[r²SCAN with independent particles and HSE06's gap] La3YO6 in C2/m, gap: HSE06, wavelength: 420, thickness: 500: polarization-dependent absorption edge shift = 0.10 eV, optical absorption coefficient α at 420 nm = 0.00 per μm, photovoltaic efficiency limit for an absorber thickness of 500 nm = 0.0 %, electronic contribution to the relative permittivity at the independent-particle level = 4.09, Vd = 39.1
[r²SCAN+U with independent particles and r²SCAN+U's gap] monoclinic V2O3 in No. 15, gap: own, wavelength: 589, thickness: 500: polarization-dependent absorption edge shift = 0.27 eV, optical absorption coefficient α at 589 nm = 13.29 per μm, photovoltaic efficiency limit for an absorber thickness of 500 nm = 23.1 %, electronic contribution to the relative permittivity at the independent-particle level = 7.65
[r²SCAN with independent particles and G0W0's gap] orthorhombic HgSrSb2O7 in No. 74, gap: G0W0, wavelength: 589, thickness: 500: polarization-dependent absorption edge shift = 0.59 eV, optical absorption coefficient α at 589 nm = 0.00 per μm, photovoltaic efficiency limit for an absorber thickness of 500 nm = 0.1 %, electronic contribution to the relative permittivity at the independent-particle level = 3.75, Vd = 37.1
[r²SCAN+rVV10 with independent particles and HSE06's gap] Ca2SnI3 in P3m1, gap: HSE06, wavelength: 589, thickness: 500: polarization-dependent absorption edge shift = 0.71 eV, optical absorption coefficient α at 589 nm = 7.23 per μm, photovoltaic efficiency limit for an absorber thickness of 500 nm = 20.2 %, electronic contribution to the relative permittivity at the independent-particle level = 6.11
[r²SCAN with independent particles and HSE06's gap] Ba3P2F4 in C222, gap: HSE06, wavelength: 589, thickness: 500: polarization-dependent absorption edge shift = 1.46 eV, optical absorption coefficient α at 589 nm = 3.77 per μm, photovoltaic efficiency limit for an absorber thickness of 500 nm = 30.7 %, electronic contribution to the relative permittivity at the independent-particle level = 4.50
[r²SCAN with independent particles and HSE06's gap] triclinic Rb5GeO3N2H3 in No. 2, gap: HSE06, wavelength: 589, thickness: 500: polarization-dependent absorption edge shift = 0.85 eV, optical absorption coefficient α at 589 nm = 0.00 per μm, photovoltaic efficiency limit for an absorber thickness of 500 nm = 2.2 %, electronic contribution to the relative permittivity at the independent-particle level = 2.74, Vd = 23.6